| crystal | case | method | remark | result |
|---|---|---|---|---|
| clean Si(001)-2×1 with rebonded SB steps | reaction SiH4(g) → SiH3* + H* (dissociative adsorption) at two neighbouring rebonded atoms at a step's foot (bare Si and bare Si), 4.73 nm² cell | transition-state theory on HSE06-D3(BJ)//r²SCAN+rVV10 | r2SCAN+rVV10 missed its lab check on barriers; the steps were kept buckled, though a level form with spins is lower in some methods | lg(r/s⁻¹) per free surface site, gas → TS, 1 Torr, 800 °C 4.6; lg(r/s⁻¹) per free surface site, gas → TS, 1 Torr, 1000 °C 4.4; log₁₀ of the first-order rate constant for reaction from the adsorbed state, in s⁻¹, at 400 °C 10.6; log₁₀ of the first-order rate constant for reaction from the adsorbed state, in s⁻¹, at 600 °C 10.8; log₁₀ of the first-order rate constant for reaction from the adsorbed state, in s⁻¹, at 800 °C 11.0; log₁₀ of the first-order rate constant for reaction from the adsorbed state, in s⁻¹, at 1000 °C 11.1 |
| hydroxylated (101) surface of α-cristobalite SiO2, 4.9 OH nm⁻², all single silanols | reaction O-WF5* + SiH4 → O-WHF4* + SiH3F (ligand swap with a co-reactant; following O-H* + WF6 → O-WF5* + HF; the grafted W is bonded to one O of the surface), 1.63 nm² supercell | transition-state theory on rev-vdW-DF2//r²SCAN+rVV10 | not checked against measurements | lg(r/s⁻¹) per free surface site, gas → TS, 1 Torr, 100 °C -10.6; lg(r/s⁻¹) per free surface site, gas → TS, 1 Torr, 200 °C -8.0; lg(r/s⁻¹) per free surface site, gas → TS, 1 Torr, 300 °C -6.3; lg(r/s⁻¹) per free surface site, gas → TS, 1 Torr, 400 °C -5.1; log₁₀ of the first-order rate constant for reaction from the adsorbed state, in s⁻¹, at 100 °C -4.0; log₁₀ of the first-order rate constant for reaction from the adsorbed state, in s⁻¹, at 200 °C -1.0 |
| 2×1 reconstruction of the clean Si(001) surface | reaction GeH4(g) → GeH3* + H* (dissociative adsorption; GeH3 goes to the Ge atom and H to the Si atom) at neighbouring atoms of two dimers in one row (bare Si and bare Ge), 2.36 nm² supercell | transition-state theory on r²SCAN+rVV10 | this method missed its lab check on barriers; a state with two lone dangling bonds may have a lower, spin-polarized form | lg(r/s⁻¹) per free surface site, gas → TS, 1 Torr, 400 °C 2.1; lg(r/s⁻¹) per free surface site, gas → TS, 1 Torr, 600 °C 2.3; lg(r/s⁻¹) per free surface site, gas → TS, 1 Torr, 800 °C 2.5; lg(r/s⁻¹) per free surface site, gas → TS, 1 Torr, 1000 °C 2.7; log₁₀ of the first-order rate constant for reaction from the adsorbed state, in s⁻¹, at 400 °C 8.8; log₁₀ of the first-order rate constant for reaction from the adsorbed state, in s⁻¹, at 600 °C 9.6 |